Computed values

the gas-phase reaction CH3CHCHCCH → CH2CCHCCH + H2 was studied in r2SCAN-D4//PBE0-D3(BJ) (remark: not checked against measurements), where its reaction enthalpy at 298 K equals 181.3 kJ mol⁻¹. Within PBE0-D3(BJ), the gas-phase reaction Sn(NEtMe)4 + NH3 → Sn(NH2)(NEtMe)3 + HNEtMe (remark: not checked against measurements) is found to have a reaction enthalpy at 298 K of -1.9 kJ mol⁻¹ and an entropy of reaction, ΔS_rxn (T = 298 K, P = 1 bar) of 38 J/(mol K). Within ωB97M(2)//PBE0-D3(BJ), the gas-phase reaction MoOCl2 → MoCl2 + O (remark: not checked against measurements) is found to have a reaction enthalpy at 298 K of 673.6 kJ mol⁻¹. Within PBE0-D3(BJ), the gas-phase reaction SiH3Me + HF → SiH2MeF + H2 is found to have a reaction enthalpy at 298 K of -113.2 kJ mol⁻¹ and an entropy of reaction, ΔS_rxn (T = 298 K, P = 1 bar) of -12 J/(mol K). Within ωB97M-V//ωB97X-D3(BJ), the abstraction reaction SiH2Cl2 + CF3 → SiHCl2 + CHF3 in the gas phase is found to have an enthalpy of reaction at 298 K of -59.2 kJ mol⁻¹, a Δ_rG(100 °C, 1 bar) of -61.0 kJ mol⁻¹, a Δ_rG(200 °C, 1 bar) of -61.3 kJ mol⁻¹, a Δ_rG(300 °C, 1 bar) of -61.6 kJ mol⁻¹ and a Δ_rG(400 °C, 1 bar) of -61.7 kJ mol⁻¹. Within ωB97M-V//PBE0-D3(BJ), the gas-phase reaction SiI3OCH(CH2N(CH3)2)(CH3) → SiI3OCH(CH2NCH3)(CH3) + CH3 (remark: not checked against measurements; a species has a lower, rearranged form) is found to have a reaction enthalpy at 298 K of 311.6 kJ mol⁻¹. BBr3 + HCl → BBr2Cl + HBr (gas-phase protonolysis) was studied in CCSD(T)//ωB97X-D3(BJ), where its enthalpy of reaction at 298 K equals -8.2 kJ mol⁻¹. Within ωB97M(2)//PBE0-D3(BJ), the gas-phase reaction Cr(Me-amd)3 + H2O → Cr(OH)(Me-amd)2 + HMe-amd (Me-amd: N,N'-dimethylacetamidinato) (remark: not checked against measurements) is found to have a reaction enthalpy at 298 K of 72.5 kJ mol⁻¹. Within ωB97M-V//PBE0-D3(BJ), the gas-phase reaction ZnMe(StBu) → ZnMe(SH) + Me2C=CH2 (remark: not checked against measurements) is found to have a reaction enthalpy at 298 K of 62.3 kJ mol⁻¹, a ΔG (298 K, 1 bar) of 9 kJ mol⁻¹, a ΔG (500 K, 1 bar) of -29 kJ mol⁻¹ and a ΔG (700 K, 1 bar) of -67 kJ mol⁻¹. the gas-phase reaction Rh(tfac)3 + NH3 → Rh(NH2)(tfac)2 + Htfac (tfac: trifluoroacetylacetonato) was studied in PBE0-D3(BJ) (remark: not checked against measurements), where its reaction enthalpy at 298 K equals 147.6 kJ mol⁻¹ and its entropy of reaction, ΔS_rxn (T = 298 K, P = 1 bar) equals 60 J/(mol K). the gas-phase reaction AlH2(EtCp) → AlH2(cyclo[C(CH2)CHCHCHCH]) + CH3 was studied in rev-vdW-DF2//PBE0-D3(BJ) (remark: not checked against measurements), where its reaction enthalpy at 298 K equals 297.0 kJ mol⁻¹. the gas-phase reaction Lu(OEt)3 → LuH(OEt)2 + MeCHO was studied in PBE0-D3(BJ) (remark: not checked against measurements), where its reaction enthalpy at 298 K equals 232.2 kJ mol⁻¹ and its entropy of reaction, ΔS_rxn (T = 298 K, P = 1 bar) equals 159 J/(mol K). the gas-phase reaction Ni(EtCp)2 → Ni(EtCp) + EtCp was studied in r2SCAN+rVV10//PBE0-D3(BJ) (remark: not checked against measurements), where its reaction enthalpy at 298 K equals 376.3 kJ mol⁻¹. Within PBE0-D3(BJ)//ωB97X-D3(BJ), the gas-phase oxidative addition of SiH2Cl2 to RhCl(CO) to form Rh(SiH2Cl)Cl2(CO) (remark: the same calculation in ωB97M-V missed its lab check on transition metals' reaction enthalpies) is found to have an enthalpy of reaction at 298 K of -82.5 kJ mol⁻¹. Within PW6B95-D3(BJ)//ωB97X-D3(BJ), the addition reaction MoO2I2 + SiH4 → Mo(SiH3O)(OH)I2 in the gas phase (remark: not checked against measurements) is found to have an enthalpy of reaction at 298 K of -86.5 kJ mol⁻¹. the gas-phase reaction ZnCp2 + H2O → ZnCp(OH) + CpH was studied in CCSD(T)//PBE0-D3(BJ) (remark: not checked against measurements), where its reaction enthalpy at 298 K equals 15.9 kJ mol⁻¹. Within PBE0-D3(BJ), the gas-phase reaction Sn(iPr)4 → SnH(iPr)3 + propene (remark: not checked against measurements) is found to have a reaction enthalpy at 298 K of 101.0 kJ mol⁻¹ and an entropy of reaction, ΔS_rxn (T = 298 K, P = 1 bar) of 185 J/(mol K). the gas-phase reaction EtCpH → cyclo[C(CH2)CH2CHCHCH] + CH3 (EtCpH: 1-ethylcyclopentadiene) was studied in PBE0-D3(BJ), where its reaction enthalpy at 298 K equals 278.5 kJ mol⁻¹ and its ΔS_reaction (T = 298 K, P = 1 bar) equals 165 J/(mol K). the gas-phase reaction HfCp2Cl2 + Si(NH2)3 → HfCp2Cl + SiCl(NH2)3 (second reactant: a molecular model of a K centre, which is a threefold Si with an unpaired electron; surface modeled: silicon nitride) was studied in r2SCAN-D4//ωB97X-D3(BJ) (remark: not checked against measurements; strong spin-orbit coupling is left out), where its enthalpy of reaction at 298 K equals -40.5 kJ mol⁻¹. Within PBE0-D3(BJ)//ωB97X-D3(BJ), the gas-phase reaction MoCl5 + Si(OSiH3)3 → MoCl4 + SiCl(OSiH3)3 (second reactant: a molecular model of an E′ centre, which is a threefold Si with an unpaired electron; surface modeled: silica) (remark: not checked against measurements) is found to have an enthalpy of reaction at 298 K of -311.4 kJ mol⁻¹. the gas-phase reaction MoO2Br2 + SiH(OSiH3)3 → MoH(O)2Br + SiBr(OSiH3)3 (second reactant: a molecular model of a hydride; surface modeled: silica) was studied in ωB97M-V//ωB97X-D3(BJ) (remark: not checked against measurements), where its enthalpy of reaction at 298 K equals 27.0 kJ mol⁻¹, its Δ_rG(100 °C, 1 bar) equals 20.2 kJ mol⁻¹, its Δ_rG(200 °C, 1 bar) equals 18.6 kJ mol⁻¹, its Δ_rG(300 °C, 1 bar) equals 17.0 kJ mol⁻¹ and its Δ_rG(400 °C, 1 bar) equals 15.5 kJ mol⁻¹. Within ωB97M-V//PBE0-D3(BJ), the gas-phase reaction Al(CH3CH(CH2)CH3)2(acac) → Al(CH3CH(CH2)CH3)(acac)(CH3) + CH3CHCH2 (acac: acetylacetonate) (remark: not checked against measurements) is found to have a reaction enthalpy at 298 K of 80.2 kJ mol⁻¹. the gas-phase reaction cyclo[C(CH2CH3)(SiI3)CHCHCHCH] → cyclo[C(CH2CH3)(SiI2)CHCHCHCH] + I was studied in CCSD(T)//PBE0-D3(BJ) (remark: not checked against measurements), where its reaction enthalpy at 298 K equals 292.5 kJ mol⁻¹. the gas-phase protolysis RuCp2 + HCl → RuCpCl + CpH was studied in ωB97M-V//ωB97X-D3(BJ) (remark: this method missed its lab check on transition metals' reaction enthalpies), where its enthalpy of reaction at 298 K equals 196.3 kJ mol⁻¹, its Δ_rG(100 °C, 1 bar) equals 164.4 kJ mol⁻¹, its Δ_rG(200 °C, 1 bar) equals 156.4 kJ mol⁻¹, its Δ_rG(300 °C, 1 bar) equals 148.7 kJ mol⁻¹ and its Δ_rG(400 °C, 1 bar) equals 141.1 kJ mol⁻¹.